Computed values

Task: estimate the r²SCAN+rVV10 result for the reaction SiHCl3(g) → SiHCl2* + Cl* (dissociative adsorption; SiHCl2 goes to the Ge atom and Cl to the Si atom) at the two atoms of one dimer (bare Ge and bare Si) on otherwise hydrogen-covered germanium (001)-(2×1) surface (2.56 nm² surface cell).
Answer: zero-point correction to Ea from the adsorbed state -0.01 eV, ZPE(TS) − ZPE(separated reactants) 0.00 eV, ΔE_ZPE of adsorption, prior to reaction 0.01 eV and zero-point energy correction to the reaction energy from the separated reactants to the product 0.02 eV

Q: What does PBEsol give for Zr-doped SrTiO3 perovskite (1 Zr replacing Ti per 4 f.u.) ((001) thin film with in-plane lattice fixed to that of SrRuO3, P1 symmetry, pseudocubic notation with a ≤ b) (remark: not checked against measurements; functionals give different space groups; for one orientation of the dopants)?
A: The lattice parameter along the a axis is 3.900 Å, the unit-cell dimension b is 3.900 Å, the lattice parameter c is 4.014 Å, the V/Z is 61.05 Å³ and the mean bridging-anion bond angle between neighbouring octahedra is 167.7 degrees.

Task: estimate the B2GP-PLYP-D3(BJ)//ωB97X-D3(BJ) result for the gas-phase DEA channel Pd(PF3)2 + e⁻ → Pd(PF3)⁻ + PF3 (remark: not checked against measurements).
Answer: reaction threshold energy from thermochemistry at 0 K 0.65 eV

Task: estimate the HSE06 (partly with r²SCAN force constants) result for alpha-gallium(III) nitride.
Answer: upper frequency limit of the phonon spectrum 22.3 THz, direction-averaged vST 4.11 km/s, speed of sound of the fast TA branch averaged over all directions 4.40 km/s and orientation-averaged P-wave velocity VP 7.66 km/s

Task: estimate the LAK on r²SCAN geometries result for an O atom (bonded to 3 In; to 3 In and 1 Zn without the defect; 3.34 Å from the defect) at interstitial H (charge +1; as a hydroxyl; nearest metals Ga at 2.5 Å, In at 2.7 Å, Zn at 3.0 Å, In at 3.2 Å and Ga at 3.6 Å) in amorphous InGaZnO4 generated with a cooling rate of 270 K/ps (remark: such values missed their lab check; a learned potential made the glass).
Answer: C_Q(¹⁷O) 3.00 MHz

Q: What does r2SCAN give for cleavage on the (0001) plane of Bi [R-3m] (A7 structure) (remark: this method missed its lab check; leaves out plastic flow and lattice trapping)?
A: The ideally brittle (Griffith) mode I toughness, minimised over crack front orientation is 0.085 MPa m^0.5 and the mode I critical stress intensity factor from the Griffith criterion, maximized over crack-front directions is 0.087 MPa m^0.5.

Q: What does HSE06 give for a C_Si-H_i pair in β-trisilicon tetranitride (charge 0, spin 1/2, about Cs symmetry, nucleus: N with 1 C at 1.44 Å and 2 Si at 1.77 Å, 1.44 Å from the atom with the most spin) (remark: this charge is never the stable one)?
A: The principal component of A(¹⁴N) with the smallest absolute value is -6.43 MHz, the ¹⁴N HFC principal value Aii (second largest in magnitude) is -6.64 MHz, the principal ¹⁴N hyperfine coupling constant of largest magnitude is 6.80 MHz and the part of the ¹⁴N hyperfine constant a_iso due to core-electron spin polarization is -3.38 MHz.

Task: estimate the rev-vdW-DF2 result for the reaction Mo(C6H6)(CO)* → Mo(C6H6)* + CO* on Mo(110) precovered with 8.0 O per nm² (1.12 nm² cell) (remark: this method missed its lab check on clean surfaces' barriers; the barrier may be too high, as the path starts above the reactants' lowest state; the layer rearranges into a higher form than its reference, and a lower one may exist).
Answer: reverse activation energy relative to the separately adsorbed products 0.55 eV

Q: What does r²SCAN-D4//ωB97X-D3(BJ) give for gaseous CrI⁻ (septet, anion of: chromium monoiodide) (remark: the quintet is spin-contaminated, so the true gap may differ much; a ground state's spin is unsure)?
A: The Eel(quintet) − Eel(septet) is 0.54 eV.

Task: estimate the harmonic transition-state theory on optB88-vdW//rev-vdW-DF2 result for Al(C2H5)3Cl* dissociation to Al(C2H5)2Cl* + C2H5* on Al3Ta(110)-Al (remark: the same calculation in rev-vdW-DF2 missed its lab check on barriers; only an estimate, as no saddle converged).
Answer: log10(kf/s⁻¹) at 200 °C 8.7, log10(kf/s⁻¹) at 300 °C 9.5, log10(kf/s⁻¹) at 400 °C 10.0 and log₁₀(k_−1/s⁻¹), reverse step, per site with θ = 1 for each reacting adsorbate, T = 300 °C 5.5

Task: estimate the r2SCAN result for an O atom (bonded to 4 In at 2.15 to 2.20 Å) in amorphous indium gallium zinc oxide with an atomic ratio of In:Ga:Zn = 10:1:1 (undefected host, quenched structure no. 4) (remark: such values missed their lab check; a learned potential made the glass).
Answer: C_Q(¹⁷O) 1.48 MHz and η (EFG) 0.42

Task: estimate the a collision-limit estimate on ωB97M-V//PBE0-D3(BJ) result for the gas-phase reaction ReCl6 → ReCl5 + Cl (remark: not checked against measurements; spin-orbit coupling is treated only roughly).
Answer: log10 k∞ (s⁻¹), upper bound, 200 °C 6.9, log10 k∞ (s⁻¹), upper bound, 300 °C 8.7 and log10 k∞ (s⁻¹), upper bound, 400 °C 9.9

Q: What does B2GP-PLYP-D3(BJ)//ωB97X-D3(BJ) give for the process SF2(g) + e⁻ → SF(g) + F⁺(g) + 2e⁻ (remark: not checked against measurements)?
A: The reaction threshold energy from thermochemistry at 0 K is 21.07 eV.

Q: What does r2SCAN give for an O atom (neighbours Ga at 1.91 Å (which has 3 O), In at 2.16 Å (6 O), In at 2.26 Å (5 O); 2.95 Å from the defect) at an O vacancy (charge +1; the missing O was bonded to 1 In, 2 Ga and 1 Zn; nearest metals Ga at 1.8 Å, In at 1.9 Å, Ga at 2.5 Å, Zn at 2.6 Å and Ga at 3.8 Å) in amorphous indium gallium zinc oxide with an atomic ratio of In:Ga:Zn = 1:2:1 (remark: a learned potential made the glass; this form is never the stable one in HSE06)?
A: The s-projected atomic spin population (PAW sphere) is 0.006 electrons and the p-orbital spin population in the atom's PAW sphere is 0.069 electrons.

Task: estimate the transition-state theory on HSE06-D3(BJ)//r²SCAN+rVV10 result for the reaction O-H* + RuO4 → O-RuO3(OH)* at a full inhibitor layer of acetic acid (bound by AcOH + OH* → C2H3O2* + H2O; 3.4 per nm²), less one molecule per cell, on amorphous SiO2 with 4.1 OH per nm² (1.45 nm² cell, gas at 10 Pa) (remark: not checked against measurements; one patch of a glass that a learned potential made; the slab has a lower form; with estimated vibrations).
Answer: log k (base 10, k in s⁻¹) for the surface reaction from the adsorbed state at 250 °C -1.5

Q: What does ωB97M-V/SMD//B3LYP-D4 with 12 explicit outer waters plus a DLPNO-CCSD(T) correction found without them give for the aqueous-phase deprotonation step [TaF2(OH)3(H2O)] → [TaF2(OH)4]⁻ + H⁺ (remark: the same calculation in ωB97M-V/SMD missed its lab check; the method's mean absolute error on like measurements is 1.9 log units)?
A: The pKa value at 25 °C is 6.1.